Computed values

When Rh_Hf in monoclinic HfO2 (in its lowest form at each charge) is calculated with HSE06 hybrid DFT (remark: the spin is unsure; not checked against measurements), the relaxation volume (charge +1, Fermi level at the valence band top) is -1.7 Å³ and the relaxation volume (charge +1, Fermi level at the conduction band bottom) is -1.6 Å³. When Mg_Ga in zinc-blende GaAs (F-43m) (in its lowest form at each charge) is calculated with r2SCAN meta-GGA, the relaxation volume (charge -1, Fermi level at the valence band top) is 6.9 Å³, the relaxation volume (charge -1, Fermi level at the conduction band bottom) is -10.8 Å³, the slope of the formation energy with tensile biaxial strain in the (001) plane (charge -1, Fermi level at the valence band top) is -36 meV/% and the slope of the formation energy with tensile strain under uniaxial stress along [110] (charge -1, Fermi level at the valence band top) is -18 meV/%. We ran DD-r²SCAN on Na_C in diamond (C) (in its lowest form at each charge) and found that its relaxation volume (charge 0) is 10.3 Å³, its slope of the formation energy with tensile biaxial strain in the (001) plane (charge 0) is -540 meV/% and its slope of the formation energy with tensile strain under uniaxial stress along [110] (charge 0) is -267 meV/%. We ran r2SCAN meta-GGA on Co_Si in TaSi2 (tantalum silicide) (P6_222) (remark: it's magnetic in only some functionals) and found that its relaxation volume (243-site supercell) is 0.7 Å³, its distance from the defect atom to the nearest Si atom is 2.47 Å, its Bader charge of the Co defect atom is -0.23 e and its local magnetic moment of the Co defect atom along the cell's is 1.46 μB.